Calculated properties

single Sc atom on free-standing graphene with a mono-H-terminated divacancy (4 rim atoms, one H each), TS for passing through the sheet by r²SCAN+rVV10 (remark: the spin state depends on the k-mesh) => Sc magnetic moment (Hirshfeld) 0.00 Bohr magnetons, total spin magnetic moment 0 Bohr magnetons